DFT results

Compound & Symmetry & Case & Method & Remark & Result \\
\hline
monoclinic hafnia & P2$_1$/c & Ca dopant on a Hf site complexed with a Zr dopant on a Hf site & HSE06 & the host may rearrange around Ca_Hf–Zr_Hf(0) & metastable (0/-) defect level above the top of the valence band 1.55 eV; metastable (0/-) defect level below the bottom of the conduction band 4.14 eV \\
corundum (aluminum oxide) & - & Cl dopant on an O site complexed with a Cl dopant on an O site & HSE06 & - & metastable (2+/+) defect level above the top of the valence band 7.23 eV; metastable (2+/+) defect level below the bottom of the conduction band 0.88 eV; metastable (+/0) defect level above the top of the valence band 6.92 eV; metastable (+/0) defect level below the bottom of the conduction band 1.19 eV \\
monoclinic zirconium dioxide & - & C dopant on an O site complexed with a Ca dopant on a Zr site & PBE0 & - & metastable (0/-) defect level above the top of the valence band 3.82 eV \\
ordered Hf$_{0.5}$Zr$_{0.5}$O$_2$ & Pc & Al dopant on a Zr site complexed with an Al dopant on a Zr site, long-range-ordered alloy & r2SCAN & the host may rearrange around Al_Zr–Al_Zr(0) & metastable (0/-) defect level above the top of the valence band 0.94 eV \\
alpha-quartz silicon dioxide & P3$_2$21 & O-site vacancy complexed with an O-site vacancy & HSE06 & v_O–v_O(+2) may not be converged & metastable (3+/2+) defect level above the top of the valence band 1.22 eV; metastable (3+/2+) defect level below the bottom of the conduction band 6.57 eV; metastable (2+/+) defect level above the top of the valence band 3.57 eV; metastable (2+/+) defect level below the bottom of the conduction band 4.22 eV \\